Simulation summary

- SiC (space group P6₃mc), In_Si at the (4,1) SF on (0001), 4H polytype, Zhdanov numbers counted towards the Si face, charge -1: HSE06 on r2SCAN geometries (VASP) (remark: not checked against measurements; uncertain by about 0.005 eV from the potential step across the fault) segregation energy (on the site nearest the fault plane, negative if bound, from the bulk's hexagonal site, from the side of the polar fault on which the guest's energy is lower) 0.023 eV, segregation energy (on the lowest site near the fault, negative if bound, from the bulk's hexagonal site, from the side of the polar fault on which the guest's energy is lower) -0.074 eV